Computed values

## HfScCa2Sb4 (P2/m)
r2SCAN+rVV10 results
theoretical energy band gap: 0.00 eV

## Ni2PtSi (P4/mmm)
r2SCAN meta-GGA results
spectral width of the indefinite-permittivity range: 0.00 eV
interband ε2 averaged over 800–2500 nm: 35